Ba2SnTiO6 (Amm2), neutral O vacancy (next to 1 Sn and 1 Ti), 30-atom cell, from the pure elements
functional: DFT (PBEsol)
defect formation energy: 4.2 eV